[MACE-MPA-0 (machine-learned potential)] hexagonal Zn4Bi3Sb (P-6m2, No. 187): elastic constant C44 = 14.28 GPa, Poisson's ratio (Hill average) = 0.416, longitudinal speed of sound in a polycrystal = 2.697 km/s, transverse speed of sound in a polycrystal = 1.021 km/s, elastic Debye temperature = 118.4 K
[PET-OMat-S (machine-learned potential)] FeMnNi (I4mm) (remark: not the ground state): elastic constant C44 = 100.3 GPa, Poisson's ratio (Hill average) = 0.228, longitudinal speed of sound in a polycrystal = 4.784 km/s, transverse speed of sound in a polycrystal = 2.838 km/s, elastic Debye temperature = 416.8 K
[MACE-MPA-0 (machine-learned potential)] hexagonal Mn4S2TeSe (P-6m2, No. 187) (remark: not the ground state): elastic constant C44 = 24.43 GPa, Poisson's ratio (Hill average) = 0.241, longitudinal speed of sound in a polycrystal = 3.571 km/s, transverse speed of sound in a polycrystal = 2.085 km/s, elastic Debye temperature = 256.5 K
[PET-OMAD-S (machine-learned potential)] Ge (I4/mmm): elastic constant C44 = 28.57 GPa, Poisson's ratio (Hill average) = 0.287, Vickers hardness (empirical estimate) = 4.301 GPa, longitudinal speed of sound in a polycrystal = 4.376 km/s, transverse speed of sound in a polycrystal = 2.392 km/s, elastic Debye temperature = 274.5 K; vs measured: Ge (Fd-3m): Poisson's ratio = 0.273 (300 K), Knoop hardness = 750 kgf/mm², longitudinal speed of sound = 5.41 km/s; Ge (cubic, Fd-3m): transverse speed of sound = 3.2 km/s; Ge (phase not stated): Debye temperature = 374 K (listed as high-temperature value)